Calculated properties

* BiSc$_{3}$Te$_{2}$ (001) in Immm, 12.4 Å slab: r²SCAN+SOC (remark: doubtful: it includes the strain energy of another functional's geometry) γ$_{surf}$ 0.71 J/m^2
* BSe in R3m, atomically thin sheet, layer number N = 1: PBEsol+D3(BJ) ionization potential (IP) 5.38 eV
* MgPt$_{2}$SrZn (100) in I-4m2, 4.2 Å slab: GGA-PBEsol γ$_{surf}$ 1.05 J/m^2
* SSb$_{6}$Se$_{3}$Te$_{5}$ in P1: optB86b-vdW computed E$_{LUMO}$ − E$_{HOMO}$ 0.145 eV
* ordered Mg$_{0.25}$Hg$_{0.25}$Zn$_{0.5}$Te (11-20) in P3m1, 11.0 Å slab: HSE γ$_{surf}$ 0.19 J/m^2
* Rb2Sb2Al2O7 in P-3m1: r²SCAN atomic volume 18.1 Å³/atom
* IrRuScTa in F-43m, neutral tantalum vacancy (V$_{Ta}$), 32-site supercell, all Δμ = 0 relative to the elemental phases: OFR2 energy of formation 0.91 eV
* Cs$_{4}$LiNi$_{5}$S$_{8}$ in P1, mid pair: r²SCAN+rVV10 (remark: doubtful: it includes the strain energy of another functional's geometry) defect pairing energy (negative when pairing is favourable) -0.015 eV